| compound | symmetry | system | theory | remark | result |
|---|---|---|---|---|---|
| Bi2SSeTe | R3m | +1% biaxial strain in the (0001) plane, other dimensions held | PBE+D3(BJ) | - | mean nearest-neighbor separation 2.960 Å; minimum distance from S to its nearest neighbors 2.980 Å; longest S–X distance (X = first-shell neighbor) 3.016 Å |
| anti-Ruddlesden-Popper Sr4Sb2O | I4/mmm, No. 139 | under +2.25% shear between [100] and [001] | PBEsol | - | mean nearest-neighbor separation 2.829 Å; minimum distance from O to its nearest neighbors 2.469 Å; longest O–X distance (X = first-shell neighbor) 2.469 Å |
| PbSnSSe | R3m, No. 160 | under +6.75% shear between [1-100] and [0001] | PBE | - | mean nearest-neighbor separation 2.852 Å; minimum distance from S to its nearest neighbors 2.805 Å; longest S–X distance (X = first-shell neighbor) 3.194 Å |
| NbMo3S3Se2Te3 | Pm, No. 6 | +2.25% strain along [100], no Poisson relaxation | PBE+D3(BJ) | - | mean nearest-neighbor separation 2.519 Å; minimum distance from Se to its nearest neighbors 2.525 Å; longest Se–X distance (X = first-shell neighbor) 2.564 Å |
| PbSnSe3 | - | two-dimensional (2D) nanosheet, uniaxially strained in-plane by +2.4%, normal to a shortest lattice vector | rev-vdW-DF2 | - | mean nearest-neighbor separation 2.793 Å; out-of-plane distance between the outermost atoms 7.158 Å; minimum distance from Se to its nearest neighbors 2.771 Å; longest Se–X distance (X = first-shell neighbor) 2.851 Å; in-plane transverse strain -0.578 % |
| LaPtBi | F-43m, No. 216 | constrained to the DyPtBi lattice | PBEsol | - | mean nearest-neighbor separation 2.885 Å; mean distance d_avg of the 4 nearest atoms from the La site 2.885 Å |
| NbTe2 | - | two-dimensional (2D) nanosheet, constrained to the MoTe2 lattice | PBEsol | - | mean nearest-neighbor separation 2.778 Å; out-of-plane distance between the outermost atoms 3.823 Å; mean distance d_avg of the 6 nearest atoms from the Nb site 2.778 Å |
| TiMo5 | P4/mmm | +2% uniaxial strain along [100], other dimensions held | PBE | - | mean nearest-neighbor separation 2.743 Å; minimum distance from Mo to its nearest neighbors 2.729 Å; longest Mo–X distance (X = first-shell neighbor) 2.781 Å |
| arsenopyrite (FeAsS) | - | biaxially strained by -3% in the (100) plane, cell otherwise fixed | LDA | - | mean nearest-neighbor separation 2.159 Å; minimum distance from As to its nearest neighbors 2.272 Å; longest As–X distance (X = first-shell neighbor) 2.344 Å |
| Ga5P4As | I-4m2, No. 119 | constrained to the In5P4As lattice | PBE | - | mean nearest-neighbor separation 2.593 Å; mean distance d_avg of the 4 nearest atoms from the Ga site 2.600 Å |
| Al6As2PSb3 | Cm, No. 8 | under +0.75% shear between [100] and [010] | PBEsol | - | mean nearest-neighbor separation 2.480 Å; minimum distance from P to its nearest neighbors 2.386 Å; longest P–X distance (X = first-shell neighbor) 2.453 Å |
| Au3Cu3Sn2 | Amm2, No. 38 | under +3.38% shear between [001] and [100] | LDA | - | mean nearest-neighbor separation 2.598 Å; minimum distance from Au to its nearest neighbors 2.614 Å |
| YFeNi4C8 | F-43m, No. 216 | constrained to the YFeNi4O8 lattice | PBE | - | mean nearest-neighbor separation 1.884 Å; mean distance d_avg of the 4 nearest atoms from the C site 1.872 Å |
| VRuSb | F-43m, No. 216 | constrained to the NbRuSb lattice | PBE | - | mean nearest-neighbor separation 2.675 Å; mean distance d_avg of the 4 nearest atoms from the V site 2.675 Å |
| Ga6N5P | P3m1, No. 156 | biaxially strained by +3% in the (0001) plane, cell otherwise fixed | PBEsol | - | mean nearest-neighbor separation 1.999 Å; minimum distance from Ga to its nearest neighbors 1.960 Å; longest Ga–X distance (X = first-shell neighbor) 2.035 Å |
| Sn2OF2 | C2/m | +1.6% biaxial strain in the (100) plane, other dimensions held | rev-vdW-DF2 | - | mean nearest-neighbor separation 2.136 Å; minimum distance from O to its nearest neighbors 2.084 Å; longest O–X distance (X = first-shell neighbor) 2.129 Å |
| theta-Al2O3 | - | biaxially strained by +2% in the (001) plane, cell otherwise fixed | PBE | - | mean nearest-neighbor separation 1.818 Å; minimum distance from O to its nearest neighbors 1.781 Å; longest O–X distance (X = first-shell neighbor) 2.059 Å |
| Cd2ZnS3 | I-4m2 | +3% uniaxial strain along [100], other dimensions held | r²SCAN | - | mean nearest-neighbor separation 2.471 Å; minimum distance from Cd to its nearest neighbors 2.553 Å; longest Cd–X distance (X = first-shell neighbor) 2.563 Å |
| Mg3ZnO4 | R-3m, No. 166 | biaxially strained by -2.25% in the (10-10) plane, cell otherwise fixed | PBEsol | - | mean nearest-neighbor separation 2.068 Å; minimum distance from Zn to its nearest neighbors 2.097 Å; longest Zn–X distance (X = first-shell neighbor) 2.124 Å |
| Hf2TiS5Se | - | two-dimensional (2D) nanosheet | PBE | - | mean nearest-neighbor separation 2.500 Å; out-of-plane distance between the outermost atoms 3.075 Å; unit-cell parameter a 3.598 Å; b 18.66 Å; mean distance d_avg of the 6 nearest atoms from the Ti site 2.483 Å |
| HfGe3O8 | P-42m | on the lattice of HfSn3O8 | r²SCAN | - | mean nearest-neighbor separation 1.906 Å; mean distance d_avg of the 4 nearest atoms from the Ge site 1.905 Å |
| Rb2HgCrF6 | Fm-3m, No. 225 | - | PBE | - | mean nearest-neighbor separation 2.259 Å |
| ZrHf3S8 | - | sheet | PBE | - | mean nearest-neighbor separation 2.557 Å; out-of-plane distance between the outermost atoms 2.904 Å; unit-cell parameter a 3.660 Å; b 12.67 Å; mean distance d_avg of the 6 nearest atoms from the Hf site 2.558 Å |
| MnVAs2Br2 | Pm, No. 6 | under +4.5% shear between [010] and [001] | PBEsol | - | mean nearest-neighbor separation 2.433 Å; minimum distance from As to its nearest neighbors 2.374 Å; longest As–X distance (X = first-shell neighbor) 2.438 Å |
| Nb2HfSi6 | C222 | on the lattice of Nb2VSi6 | PBEsol | - | mean nearest-neighbor separation 2.531 Å; mean distance d_avg of the 10 nearest atoms from the Hf site 2.663 Å |
| fcc Ir | Fm-3m, No. 225 | biaxially strained by +1.5% in the (111) plane, cell otherwise fixed | PBE | - | mean nearest-neighbor separation 2.751 Å; minimum distance from Ir to its nearest neighbors 2.751 Å; longest Ir–X distance (X = first-shell neighbor) 2.778 Å |
| Fe2Sb | P4/nmm, No. 129 | constrained to the Fe2As lattice | PBE | - | mean nearest-neighbor separation 2.390 Å; mean distance d_avg of the 9 nearest atoms from the Sb site 2.597 Å |
| Li4Br3Cl | Pm-3m, No. 221 | under +2.25% shear between [001] and [110] | PBE | - | mean nearest-neighbor separation 2.716 Å; minimum distance from Li to its nearest neighbors 2.716 Å; longest Li–X distance (X = first-shell neighbor) 2.716 Å |
| BaSrRu2O6 | Imm2 | +2.25% shear strain between [001] and [100] | PBE | - | mean nearest-neighbor separation 2.132 Å; minimum distance from O to its nearest neighbors 1.998 Å; longest O–X distance (X = first-shell neighbor) 2.041 Å |
| Hf3Se2Te4 | P3m1, No. 156 | constrained to the Ti3Se2Te4 lattice | PBE+D3(BJ) | - | mean nearest-neighbor separation 2.731 Å; mean distance d_avg of the 6 nearest atoms from the Hf site 2.755 Å |
| Cu2GaAlO4 | P2/m, No. 10 | constrained to the Cu2InAlO4 lattice | PBE | - | mean nearest-neighbor separation 1.939 Å; mean distance d_avg of the 6 nearest atoms from the Ga site 2.089 Å |
| Li3In | Fm-3m, No. 225 | - | PBEsol | doubtful | mean nearest-neighbor separation 2.844 Å; unit-cell parameter a 6.569 Å; mean distance d_avg of the 8 nearest atoms from the In site 2.844 Å |